Computed values

Formula, Theory, Remark, ΔE for moving the solute from its most stable bulk Ir site to the segregation site (negative = downhill) [eV]
Re transport along the Σ9 (221) symmetric [1-10]-tilt grain boundary in face-centered cubic Ir, DFT-PBEsol, the same calculation in r2SCAN missed its lab check; not relaxed in its magnetic state, -0.14